Calculated properties

At the ωB97M-V/SMD//B3LYP-D4 with no outer waters level, aqueous [Zn(HO2)2(H2O)3] (trigonal bipyramidal, singlet, ligand bound by 2 O, protonated at O ×2; ligand, in any protonation state: peroxide) shows a Wiberg bond order from Zn to the ligand's O of 0.21, a lowest Wiberg bond order from Zn to water of 0.09 and a highest Wiberg bond order from Zn to water of 0.10.

According to r2SCAN + T-matrix and Boltzmann transport, Mg on C's site in C (Fd-3m) (charge -2, no free-carrier scattering, 1e20 defects/cm³, 300 K, relaxation-time approximation) (remark: this method missed its lab check on dopants that give free carriers) has a phonon frequency (below which 50% of the heat is carried) of 5.4 THz and a phonon mean free path (below which 50% of the heat is carried) of 2000 nm.

According to ωB97M-V/SMD//B3LYP-D4, the aqueous cleavage of the Si-N bond of Si(OH)3-NHSiH3 (a cluster model of silicon nitride) by water (helped by NH4⁺) (microsolvated by 3 extra waters, 1 mol/L etchant, associative route) (remark: this method missed its lab check; ωB97M-V's Si-N barriers are far below those from measured etch rates) has a Gibbs energy barrier at 25 °C (largest rise from the reactants or any minimum reached first) of 71.1 kJ/mol, a log10 of the Eyring rate per bond in s⁻¹ (25 °C, 1 mol/L of etchant) of 0.3 and a log10 of the second-order Eyring rate constant per bond in L mol⁻¹ s⁻¹ (25 °C, dilute limit) of 0.3.

At the B2GP-PLYP-D3(BJ)//ωB97X-D3(BJ) level, the gas-phase electron-impact dissociative ionization Al(NH3) + e⁻ → NH3⁺ + Al + 2e⁻ (remark: not checked against measurements; a structure keeps a stray imaginary mode) shows a thermochemical threshold energy at 0 K of 10.52 eV.

According to ωB97M(2)//PBE0-D3(BJ), the gas-phase reaction SiH3OH → SiH2O + H2 (remark: not checked against measurements) has a reaction enthalpy at 298 K of 183.6 kJ/mol.

At the scalar-relativistic CCSD(T) level, an isolated pair of neutral Zr and I atoms (lowest electronic state found, spin-unrestricted) (remark: less sure, as one determinant describes the pair poorly; unlike r2SCAN's) shows a net number of unpaired spins (2.4 Å apart) of 1.

At the optB86b-vdW level, monolayer H-MoTe2 on a polar monolayer of CuInP2S6 (√3×√3 on 1×1 cells, rotated by 30°, the polar layer strained to fit, the polar layer's dipole away from H-MoTe2, which lies on its side without the Cu) (remark: not checked against measurements) shows an interlayer binding energy of 22.52 meV/Å², an interlayer spacing between the facing atomic planes of 3.290 Å and an electrostatic potential step (vacuum above minus below) of -0.343 V.

According to HSE06 ΔSCF on r2SCAN geometries, a Ga atom (neighbours O at 1.83, 1.85, 1.85 and 1.85 Å; nearest metal Zn at 2.89 Å) in low-density amorphous InGaZnO4 (4.75 g/cm³) (defect-free quenched configuration #2) (remark: not checked against measurements; a learned potential made the glass) has a core-level Ga 2p binding-energy shift (relative to its element's mean in the defect-free film) of -0.13 eV.

At the RPBE + defect scattering theory level, a Ta interstitial defect (Ta_i) in cubic cobalt disilicide (Fm-3m) (remark: not checked against measurements) shows a residual resistivity in the dilute limit of 8.37 μΩ cm per at.%.

At the RPBE at r2SCAN's lattice level, C substituting for O (C_O) in monoclinic hafnium(IV) oxide (charge state +3, 3-fold coordinated O site, C1 symmetry) shows a mean distance from C to 2 O neighbours (for the defect's C) of 1.406 Å.

According to r2SCAN, ordered C-for-Ga substitution (1 per 8 Ga sites) in gallium monoarsenide (F-43m) (charge-neutral Ga7CAs8 cell with F-43m symmetry, under [111] uniaxial tensile stress, remaining stresses zero) (remark: the structure may change to another form before the highest stress; run without spin, though a magnetic state lies lower at the highest stress) has a volume change (at 22.5% tensile strain) of 18.2 %.

At the HSE06 on r2SCAN+rVV10 geometries level, tetragonal (P42/nmc) ZrO2 doped with 37.5 at.% Sn (cation basis) (unstressed, disorder represented by a single Zr20Sn12O64 quasirandom cell) (remark: the same calculation in r2SCAN+rVV10 missed its lab check; the monoclinic phase is strongly distorted) shows an energy relative to the monoclinic phase of 67.8 meV per formula unit.

According to PBE0-D3(BJ)/SMD//B3LYP-D4, the cleavage of the Si–Cl bond in the SiH(SiH3)2–Cl cluster model of halogen-etched silicon by OH⁻ in aqueous solution (direct reaction in 1 M etchant without forming an adduct, 3 extra explicit solvent waters) (remark: this method missed its lab check; rough, as its top isn't a saddle) has a Gibbs energy barrier at 25 °C (largest rise from the reactants or any minimum reached first) of 40.2 kJ/mol and a log10 of the Eyring rate per bond in s⁻¹ (25 °C, 1 mol/L of etchant) of 5.7.

At the rev-vdW-DF2 level, the reaction SiH3Br* → SiH3* + Br* on Si-terminated NbSi2(10-12) (remark: not checked against measurements) shows a reaction energy (each species adsorbed separately) of -0.74 eV.

According to transition-state theory with Eckart tunneling on ωB97M-V//ωB97X-D3(BJ), the gas-phase reaction Ru(tmm)(CO)2 + Si(OOH)(OSiH3)3 → RuH(OOSi(OSiH3)3)(tmm)(CO)2 (second reactant: a molecular model of a hydroperoxide; surface modeled: silica; tmm: trimethylenemethane) (remark: not checked against measurements; the pair has a much lower bound form, so the molecule may stay on the site instead) has a log10 of the rate constant in cm³ molecule⁻¹ s⁻¹ (100 °C, high-pressure limit) of -24.4, a log10 of the rate constant in cm³ molecule⁻¹ s⁻¹ (200 °C, high-pressure limit) of -22.9, a log10 of the rate constant in cm³ molecule⁻¹ s⁻¹ (300 °C, high-pressure limit) of -21.9 and a log10 of the rate constant in cm³ molecule⁻¹ s⁻¹ (400 °C, high-pressure limit) of -21.1.

At the LAK on r2SCAN geometries level, an In atom (bonded to 6 O; to 5 O without the defect; 3.79 Å from the defect) at an O vacancy holding two H (charge 0; as two H on metals; the missing O was bonded to 3 In; nearest metals In at 1.9 Å, In at 2.1 Å, In at 2.1 Å, In at 3.7 Å and In at 3.7 Å) in non-crystalline In-Ga oxide of metal composition In:Ga = 3:1 (remark: such values missed their lab check, which had only other elements; a learned potential made the glass) shows a quadrupole coupling C_Q of ¹¹⁵In of -361 MHz.